At the optB86b-vdW level, V2Sn2S7Se (P3m1) (on the lattice of Nb2Sn2S7Se) shows a net spin moment of 0.2 Bohr magnetons per atom. According to PBEsol, Ca5Mg4Al intermetallic (P4/mmm) has a bulk modulus B0 of 29 GPa.